Calculated properties

formula; symmetry; case; theory; remark; result
rhombohedral Y8As4PSe3; R-3m; neutral As-site vacancy (V_As) (site 2 of 2), 32-atom simulation cell; r2SCAN+SOC; -; average DOS within approximately ±0.4 eV of the Fermi level 0.327 states/eV per atom
orthorhombic BiSnCs; Cmc2_1; -; PET-OMat-S+D3(BJ) (machine-learned potential); -; cell volume per atom 43.2 A^3/atom
monoclinic MnCoY2O6(010) slab; P2_1/c; 8.3 Å thick film; DFT-PBEsol; doubtful; electron work function 4.73 eV
rhombohedral magnesium cyanamide (MgCN2); R-3m; W atom occupying a Mg lattice site (W_Mg), 1 out of 13; DFT-r2SCAN; -; net spin magnetic moment per cell 2 μB
triclinic Ga6InSb7; P1; neutral Ga-site vacancy (V_Ga) (site 1 of 6), 28-atom simulation cell; DFT-HSE06; -; "calculated largest eigenvalue gap in the neighborhood of the Fermi level 0.408 eV; calculated E_gap (HOMO-LUMO) 0.000 eV"
tetragonal YSr4Se5; I4/m; S atom occupying a Se lattice site (S_Se) (next to 4 Sr and 2 Y), 1 out of 15; DFT-r2SCAN; -; "lattice parameter a 9.690 angstrom; unit cell dimension c 6.135 angstrom; ⟨d_NN⟩ (dopant site, 6-fold coordination) 2.996 angstrom; relative change in volume per atom -0.672 %"
tetragonal SnHgK2Se4; I-42m; neutral Hg-site vacancy (V_Hg), 32-site supercell, all Δμ = 0 relative to the elemental phases; DFT-PBEsol; -; defect formation enthalpy ΔH_f 2.66 eV
tetragonal Ag4RuY5; P4/mmm; -; DFT-r2SCAN; -; "lattice parameter a 3.545 angstrom; unit cell dimension c 18.23 angstrom; theoretical density 7.082 g cm⁻³; average nearest-neighbor distance ⟨d_NN⟩ 3.078 angstrom; closest atom–atom distance 2.986 angstrom"
Tl2MnCl2Br4; I4/mmm; (101) surface, 5.7 Å film; HISS; -; maximum spin magnetic moment on a single atom 3.561 μB
monoclinic ordered Sc0.5Ga0.5N(010) slab; C2/m; 6.2 Å thick film; r2SCAN+rVV10; doubtful: the cells may differ in a second way, such as a distortion that only some of them made, so their differences needn't come from the stated change; conduction band minimum below the vacuum level 3.21 eV
tetragonal Zr3GeO8; I-42m; Pd atom occupying a Ge lattice site (Pd_Ge), 1 out of 4; MACE-MPA-0 (machine-learned potential); -; ΔE_sub 5.91 eV
Fe; Fm-3m; (001) surface, 3.4 Å film; vdW-DF-C09; doubtful; magnetic moment 2.70 Bohr magnetons per atom
tetragonal aluminum (Al); I4/mmm; -; DFT-PBEsol; -; "lattice parameter a 2.829 angstrom; unit cell dimension c 4.041 angstrom"
TaNb2W3; P4/mmm; (110) surface, 6.8 Å film; DFT-PBEsol; -; average DOS within approximately ±0.2 eV of the Fermi level 0.954 states/eV per atom
monoclinic Al3Pd7; C2/m; -; DFT-HSE06; -; average DOS within approximately ±0.2 eV of the Fermi level 0.231 states/eV per atom
rhombohedral RuZn4O6; R-3c; -; DFT-PBEsol; -; enthalpy of formation -1.09 eV per atom
rhombohedral HgCd4STe4(11-20) slab; R3m; 9.0 Å thick film; DFT-HSE06; -; conduction band minimum below the vacuum level 3.85 eV
hexagonal PbMgSSe(11-20) slab; P-6m2; 4.0 Å thick film; DFT (LDA); doubtful: it includes the strain energy of another functional's geometry; γ_surf 0.40 J m⁻²
HfTi2Se6; P-31m; -; HSE06+D3(BJ); doubtful; calculated electronic band gap 0.33 eV
rhombohedral AuPtRh2Mg4(10-10) slab; R-3m; 5.1 Å thick film; DFT-PBEsol; -; γ_surf 1.75 J m⁻²
tetragonal CuMoNb2; P4/mmm; neutral Nb-on-Cu antisite (Nb_Cu), 32-atom simulation cell; DFT-r2SCAN; -; "mean radial shift ⟨Δr⟩ of the defect's first neighbours (negative if inward) 0.017 angstrom; greatest distance moved by any host atom 0.124 angstrom"
monoclinic NiPdFeMn; Cm; -; DFT-PBEsol; -; "lattice parameter a 4.472 angstrom; unit-cell parameter b 2.565 angstrom; unit cell dimension c 8.326 angstrom"
tetragonal Pt2Co(001) slab; I4_1/amd; 17.2 Å thick film; DFT-r2SCAN; -; γ_surf 2.33 J m⁻²
hexagonal molybdenum ditelluride; -; Sn atom occupying a Mo lattice site (Sn_Mo), 1 out of 8; DFT-r2SCAN; doubtful: the moment doesn't fit the electron count, so bands are partly filled on this k-mesh; "net spin magnetic moment per cell 0.634 μB; maximum spin magnetic moment on a single atom 0.172 μB"